Simulation summary

Formula  Symmetry  Method  Calculated band gap [eV]
LuNpO4  P4/mmm  HSE06  2.23